DFT results

crystal & case & method & remark & direction-averaged hole mass m$_h$ (harmonic mean) [m0] \\
\hline
SnSb$_2$Te$_4$ & 2D slab, under an in-plane biaxial strain of +0.75% & GLLB-SC & doubtful & 0.186 \\